Computed values

ωB97M-V/SMD//B3LYP-D4 with no outer waters predicts that [Ag(C6H4N3)(H2O)](aq) (linear, singlet, ligand bound by 1 ring N; ligand, in any protonation state: benzotriazole) has an Ag charge in Knizia's intrinsic atomic orbital scheme of 0.69 e, an intrinsic atomic orbital charge on the benzotriazole ligand of -0.80 e, an OH2 ligand group charge from intrinsic atomic orbital analysis of 0.10 e and a net atomic charge of the most positive H from IAO population analysis of 0.440 e.